- W substituting for Ni at the (101) twin boundary in MnP-type NiSi, substituting on the most compressed Ni site, one solute atom per 1.01 nm²: DFT-r2SCAN (remark: not checked against measurements) segregation energy from a substitutional site in bulk NiSi (negative if bound) 0.85 eV